Calculated properties

OH/H-terminated AlN(10-10) (one OH on each surface Al, one H on each surface N), band of the bend of OH bonded to Al (2 modes per cell) at the reacting site after the step O-H* + HfCl4 → O-HfCl3* + HCl, supercell cross-section 0.9 nm² / HSE06-D3(BJ) (remark: not checked against measurements; this method's intensities are noisy here, and weak ones by twofold or more; the product may have lower forms) / infrared band strength per cell for out-of-plane polarisation 12 km/mol
clean TiN(100) slab, Cl atom (bonded to Si, and to Ti of the surface; one of 2 alike) of intact adsorbed SiMe2Cl2, θ = 0.86 nm⁻² / r2SCAN on r2SCAN+rVV10 geometries (remark: partly dissociated, with a bond stretched by over 18%; at best metastable, as a reacted form is lower) / ground-state Bader charge of Cl -0.74 e / q_Bader(Cl) with the core hole (hole charge included) -0.06 e / increase in the adsorbate's Bader electron population with the core hole (an overestimate of the charge transfer) 0.36
GaAlSb2 [P-4m2], Mn on Ga's site, an ordered alloy / HSE06 (remark: this method missed its lab check) / maximum stable charge state, q_max 0.00 e / lowest stable defect charge state -1 e
reaction Co(iPr-amd)2* → Co(CH3CH(CH3)NC(CH3)NC(CH3)CH3)(iPr-amd)* + H* on Co/Si-terminated CoSi(100) precovered with 0.6 iPr-amd per nm², 1.56 nm² cell, iPr-amd: N,N'-diisopropylacetamidinate / harmonic transition-state theory on rev-vdW-DF2 (remark: this method missed its lab check on clean surfaces' barriers; an adsorbed state may be short-lived; DFT didn't follow the whole path; may be too fast, as any rise to the separated fragments isn't counted) / log10 of the forward rate constant in s⁻¹ at 200 °C -1.6 / log10 of the forward rate constant in s⁻¹ at 300 °C 0.9 / log10 of the forward rate constant in s⁻¹ at 400 °C 2.6
α-Ga2O3 (R-3c) with F on 1.04% of the O sites (6.5×10²⁰ cm⁻³), periodic array of neutral dopants, at the undoped r2SCAN lattice, no spin-orbit coupling / r2SCAN (remark: the same calculation in HSE06 missed its lab check) / optical effective mass of the undoped host in the rigid-band approximation at the same electron concentration 0.374 m_e / unscreened plasmon energy of the undoped host at matched electron density in the rigid-band approximation (RBA) 1.55 eV
Ag at the Σ13 symmetric tilt grain boundary of hcp Ru with boundary plane (31-40) and tilt axis [0001], one solute per 0.83 nm² of boundary area / RPBE (remark: only its sign in r2SCAN was checked against measurements; the host has moments that may be an artifact) / change in ideal work of separation per segregant atom, Rice-Wang thermodynamic model, segregant remaining at its as-fractured site (negative if embrittling) -0.89 eV
dangling bond on a Ge atom back-bonded to two Ge and one Si, near the interface between SiO2 and unstrained Si0.25Ge0.75(001), 0.5 Å into the Si0.25Ge0.75 from interface 2, total charge 0, reaction: Ge• + HCl → Ge-Cl + H / LC-ωPBE (remark: one path at one site in one model; an end point may not be fully relaxed; not checked against measurements) / asymptotic reaction energy (separated reactants to separated products) 1.16 eV
OH-terminated m-HfO2(001) (7.6 bridging OH nm⁻²), surface Hf atom (bonded to 6 O, and to F of the adsorbate; 1.5 Å below the adsorbate-free surface's top heavy atom) beside reacted MoF6 (split into F5MoO (with O from the slab, on Hf) and F (on Hf)), θ = 0.95 nm⁻² / r2SCAN ΔSCF on r2SCAN+rVV10 geometries (remark: its lab check passed, but had no case like this; its calibration, in a metal, may not carry over; other products may be lower; less sure for a transition metal in a compound) / Hf 4f7/2 core-level binding energy (CLBE, from the surface's pre-adsorption vacuum level, aligned to one measured peak) 21.95 eV
adsorbed SiH3Cl on the silicon-terminated (111) surface of CoSi2 already bearing 3.6 CO per square nanometer, cell cross-section 1.12 nm^2 / rev-vdW-DF2 (remark: this method missed its lab check on clean surfaces) / adsorption energy E_ads (negative = bound) -0.39 eV / E_ads − E_ads(clean surface), positive if weaker -0.10 eV
SiHI2 adsorbed on Si-terminated C54-TiSi2(111) precovered with 3.9 (Cp) per nm², cell cross-section 1.82 nm^2 / rev-vdW-DF2 (remark: the layer rearranges into a higher form than its reference, and a lower one may exist; an adsorbed state may be short-lived; the layer has a lower arrangement that the search missed) / net Bader charge of the adsorbate -0.25 e / work function change upon adsorption, ΔΦ 0.19 eV / maximum harmonic vibrational wavenumber of the adsorbate 2099 cm^-1
amorphous multicomponent oxide with In, Ga and Zn cations in a mole ratio of 3:2:1, Zn atom (bonded to 4 O at 1.88 to 2.03 Å), defect-free quenched configuration #5 / r2SCAN (remark: such values missed their lab check; a learned potential made the glass) / ⁶⁷Zn quadrupole coupling C_Q (eQV_zz/h) -22.6 MHz / η (EFG) 0.28
MgZnO2 (Pmc2₁) with Si replacing 3.12% of the Zn atoms, a dopant density of 6.6×10²⁰ cm⁻³, ordered-alloy model without spin-orbit coupling, periodic arrangement of neutral dopant atoms, undoped bulk r2SCAN cell dimensions / TASK on r2SCAN geometries (remark: not checked against measurements) / EF − EC (undoped host with the same number of electrons in jellium) 1.033 eV